Simulation summary

| Crystal | System | Theory | Remark | C 1s core-electron binding energy (CEBE) from the adsorbate-free substrate's vacuum level on a scale anchored to one measured line [eV] |
|---|---|---|---|---|
| dried amorphous SiO<sub>2</sub> substrate with exposed, strained silicon sites and 1.4 × 10¹⁴ free OH groups per cm² | C atom (bonded to 3 C and Ru; one of 3 alike) of intact adsorbed (2,4-dimethylpentadienyl)(ethylcyclopentadienyl)ruthenium, θ = 0.69 nm⁻² | HSE06 ΔSCF on r2SCAN+rVV10 geometries | its lab check passed, but had no case like this; one small patch, and a learned potential made the glass; the surface is metastable, as it has a lower form | 292.09 |